tetragonal Sr$_2$YRh$_4$Sb$_3$ (strontium yttrium rhodium antimonide) (P-4m2, tetragonal), neutral missing strontium atom, 30 atoms per supercell by r²SCAN (remark: doubtful: the average over energy may be far from the value at the Fermi level itself, and can even change the other way) -> N(E) within ~0.4 eV of E$_F$ 0.625 states/eV per atom
monoclinic Ga$_6$Al$_2$P$_4$Sb$_3$As (Cm, monoclinic) by HSE -> theoretical band gap 0.9 eV
tetragonal Hf$_3$Zr$_2$CN$_4$ (I4mm, tetragonal) by r²SCAN -> N(E) within ~0.4 eV of E$_F$ 0.262 states/eV per atom
tetragonal Rh$_8$Pt intermetallic (I4/mmm, tetragonal), (110) surface, 11.4 Å slab by HSE12s (remark: doubtful: it includes the strain energy of another functional's geometry) -> γ$_{surf}$ 2.8 J m-2
Mg2LaAu4Zn (R-3m) by PET-MAD-S 1.6 (machine-learned potential) -> average volume per atom 20 Å^3/atom
B2 uranium arsenide, (110) surface, 12.2 Å slab by GGA-PBEsol -> magnetic moment per atom 1.3 Bohr magnetons per atom
rhombohedral Ba$_2$ZnAl intermetallic (R3m, rhombohedral) by r²SCAN -> formation energy from the elements -0.2 eV atom⁻¹
WReS4 (P-1) by rVV10 -> average volume per atom 19 Å^3/atom
monoclinic SnGe$_4$Si (Cm, monoclinic), (010) surface, H-passivated thin film, t = 8.2 Å by HSE -> ionization energy 4.8 eV
monoclinic Nb$_{10}$C$_7$ (niobium carbide) (C2/m, monoclinic), (110) surface, 9.7 Å slab by HSE -> theoretical band gap 0.0 eV
orthorhombic Ga$_5$N$_2$P$_2$As (Imm2, orthorhombic) by PET-MAD-S 1.6+D3(BJ) (machine-learned potential) -> bulk modulus 112 GPa
monoclinic Sc$_5$AsTe$_5$ (C2/m, monoclinic), (100) surface, 6.0 Å slab by r2SCAN+SOC -> work function 4.0 eV
phi-AgIn$_2$ (I4/mcm, tetragonal), hafnium at the silver position, 1 in every 8 substituted by r2SCAN+D3(BJ)+SOC -> substitution energy 0.3 eV
W4Mo4Cr (Fmmm), (010) surface, 4.7 Å film by MACE-MPA-0 (machine-learned potential) -> γ$_{surf}$ 3.4 J m-2
hexagonal Co$_2$Al$_5$ intermetallic (P6$_3$/mmc, hexagonal), lead at the aluminum position (next to 6 Al and 6 Co), 1 in every 20 substituted by r²SCAN -> lattice constant a 7.730 angstrom, lattice parameter c 7.547 angstrom, avg. dopant–NN distance (12 neighbors) 2.697 angstrom, per-atom volume change ΔV/V$_0$ 3.788 %
LaZnIn (P63mc), Mg substituting for Zn, 1 in 8 by HSE -> N(E) within ~0.4 eV of E$_F$ 0.203 states/eV per atom